With r2SCAN, we obtain for phe-BeP$_{2}$N$_{4}$ an E$_{f}$ of -0.85 eV per atom.
Calculations on V$_{4}$GaC$_{3}$ (space group P6$_{3}$/mmc, hexagonal) with r2SCAN yield an E$_{f}$ of -0.60 eV per atom.
With r2SCAN, we obtain for ordered Hf$_{0.5}$Zr$_{0.5}$O$_{2}$ (space group P2$_{1}$/c, monoclinic) an E$_{f}$ of -3.72 eV per atom.
Measurements on AgSbTe2 (Fm-3m) find a formation enthalpy of -44.5 kJ/mol (298 K, EMF). With r²SCAN+rVV10, we obtain for L11 AgSbTe$_{2}$ an E$_{f}$ of -0.10 eV per atom.
Calculations on ordered Cd$_{0.5}$Zn$_{0.5}$O (space group P-4m2, tetragonal) with r2SCAN yield an E$_{f}$ of -1.37 eV per atom.
Experimentally, AuAl (β) has a formation enthalpy of -77.4 kJ/mol. With r2SCAN, we obtain for AuAl (space group Pnma, orthorhombic) an E$_{f}$ of -0.40 eV per atom.
Calculations on AgBiP2S6 (space group P-1) with r²SCAN+rVV10 yield an E$_{f}$ of -0.35 eV per atom.
With r2SCAN, we obtain for Y2Zr8O19 (space group P-4m2) an E$_{f}$ of -3.68 eV per atom.
With r2SCAN, we obtain for Sr$_{2}$ScCrAsO$_{3}$ (space group P4/nmm, tetragonal) an E$_{f}$ of -2.58 eV per atom.
Calculations on BiIr2O6 (space group P-31m) with r2SCAN yield an E$_{f}$ of -0.94 eV per atom.
Calculations on ZnPtTeO$_{6}$ (space group P-31c, trigonal) with r2SCAN yield an E$_{f}$ of -1.05 eV per atom.
Calculations on ScTiO$_{3}$ (space group R-3, rhombohedral) with r²SCAN+U yield an E$_{f}$ of -3.51 eV per atom.